{"compound": "scheelite-type NaO4I(0 0 1) surface", "system": "11.7-Å-thick slab", "method": "PET-MAD-S 1.6 (machine-learned potential)", "surface energy γ [J m-2]": 0.26}